DFT results

r2SCAN+rVV10 run on a shorted capacitor of polar (Pca21) Hf0.5Zr0.5O2 (001) between W(110) electrodes, 8 cation planes thick, ordered alloy, bcc W strained to fit the film, abrupt single-domain model, polarization counted from cubic fluorite, with 1/6 O removed for each outermost cation at its top interface, polarized away from the top interface, at the interface that the polarization points away from (remark: not checked against measurements) finished: areal density of contacts from the film's Zr to the electrode's W = 13.9 per nm², shortest length of contacts from the film's Zr to the electrode's W = 2.95 Å, mean length of contacts from the film's Zr to the electrode's W = 3.39 Å